Computed values

When PbZr2O2 [I4/mmm] is calculated with r2SCAN meta-GGA, the E_form is -2.28 eV/atom.

When ordered GeSe0.5S0.5(10-11) surface [R3m] is calculated with r2SCAN meta-GGA (remark: perhaps lowered by a distortion), the surface formation energy is 0.33 J m⁻².

We ran r2SCAN meta-GGA on NiRu2Te6 [P-3] and found that its V/N is 22.5 Å^3/atom.

When Se8S [C2] (temperature: 600, bands: hse06, carriers: holes, doping: 19) is calculated with strained cells' levels (r2SCAN, without spin-orbit coupling), the deformation potential constant for holes is 1.6 eV.

We ran r2SCAN meta-GGA on AgGaSnSiP4 [I-4] and found that its crystal density is 4.35 g/cm³, its signed distance to the hull of all other phases (positive above) is 24 meV atom⁻¹ and its atomisation energy per atom is 3.61 eV/atom.

We ran HSE06 hybrid DFT on SrSc2O4 [Cmcm] and found that its largest principal value of the lattice thermal conductivity tensor at 300 K (HSE06) is 10.72 W/m·K.

In experiments on BeP2 (phase not stated), the density is 2.49 g/cm³. When BeP2 [C2/c] is calculated with HSE06 hybrid DFT, the calculated smallest direct band-gap energy E_g,dir is 1.64 eV, the crystal density is 2.51 g/cm³ and the signed distance to the hull of all other phases (positive above) is -226 meV atom⁻¹.

When NaZn2O2 [I4/mmm] is calculated with r2SCAN meta-GGA, the calculated band-gap energy is 0.00 eV.